DFT results

optB88-vdW//rev-vdW-DF2 run on the reaction B2* → 2 B* on Mo(321) (remark: the same calculation in rev-vdW-DF2 missed its lab check) finished: activation energy from the adsorbed reactant = 1.02 eV
RPBE//rev-vdW-DF2 run on SiH2Cl2* → SiH2Cl* + Cl* on Ru/Si-terminated RuSi(110) with the CsCl structure (remark: it probably has a faster way to split) finished: activation energy from the adsorbed reactant = 1.00 eV, Ea,app (from the gas-phase reactant) = 0.22 eV
RPBE//rev-vdW-DF2 run on reaction Ru(EtCp)2* → Ru(cyclo[C(CH2CH3)CCHCHCH])(EtCp)* + H* on Ru(10-15) (remark: the barrier may be too low, as DFT didn't follow the whole path; the reactant is unbound in this method, so this means little) finished: activation energy from the adsorbed reactant = 0.01 eV
rev-vdW-DF2 run on reaction CH2C* → CHC* + H* on Si-terminated ZrSi2(021) (axes c < a < b) (remark: this method missed its lab check) finished: activation energy from the adsorbed reactant = 0.96 eV
r2SCAN+rVV10//rev-vdW-DF2 run on the reaction HCO* → CH* + O* on Ni(111) (remark: the same calculation in rev-vdW-DF2 missed its lab check) finished: activation energy from the adsorbed reactant = 0.91 eV
RPBE//rev-vdW-DF2 run on reaction Cu(hfac)(vtms)* → Cu(CF3C(O)CC(CF3)O)(vtms)* + H* on Al-terminated θ-CuAl2(001), hfac: hexafluoroacetylacetonate, vtms: vinyltrimethylsilane, SiC5H12 (remark: it probably has a faster way to split) finished: activation energy from the adsorbed reactant = 2.16 eV, Ea,app (from the gas-phase reactant) = 0.92 eV
rev-vdW-DF2 run on the reaction cyclo[CCHCHCHCH]* → cyclo[CCCHCHCH]* + H* on Ni/Si-terminated NiSi(111) precovered with 13.0 Si per nm², 1.16 nm² cell (remark: this method missed its lab check on clean surfaces' barriers) finished: activation energy from the adsorbed reactant = 1.13 eV, ETS − E(separately adsorbed products) = 1.60 eV, TS energy shift, covered minus clean surface, gas-referenced = 0.54 eV
r2SCAN+rVV10//rev-vdW-DF2 run on decomposition of adsorbed W(CH3)Cl4 to adsorbed WCl4 and adsorbed CH3 on the W(110) surface (remark: the same calculation in rev-vdW-DF2 missed its lab check) finished: activation energy from the adsorbed reactant = 0.37 eV
RPBE//rev-vdW-DF2 run on dissociation of adsorbed CCHCHCHCO into adsorbed CCHCCHCO and H on Co(0001) finished: activation energy from the adsorbed reactant = 0.72 eV
optB88-vdW//rev-vdW-DF2 run on the reaction SiHF* → SiF* + H* on Mo/Si-terminated tetragonal MoSi2(110) (remark: the same calculation in rev-vdW-DF2 missed its lab check) finished: activation energy from the adsorbed reactant = 0.59 eV
RPBE//rev-vdW-DF2 run on reaction Ir(MeCp)(cod)* → Ir(cod)* + (MeCp)* on Ir(111) precovered with 0.6 (MeCp) per nm², 1.61 nm² cell, cod: 1,5-cyclooctadiene (remark: the saddle is mainly another motion than the bond's breaking; the reactant is unbound in this method, so this means little) finished: activation energy from the adsorbed reactant = 1.74 eV
r2SCAN+rVV10//rev-vdW-DF2 run on the reaction CC(O)CHC(C)O* → CHC(C)O* + CCO* on Rh(211) precovered with 5.6 O per nm², 1.07 nm² cell (remark: the same calculation in rev-vdW-DF2 missed its lab check on clean surfaces' barriers; the layer rearranges into a higher form than its reference, and a lower one may exist; the search may have missed a lower arrangement of the layer; the slab's lower magnetic state isn't used) finished: activation energy from the adsorbed reactant = 1.11 eV, ETS − E(separately adsorbed products) = 1.18 eV, TS energy shift, covered minus clean surface, gas-referenced = 1.20 eV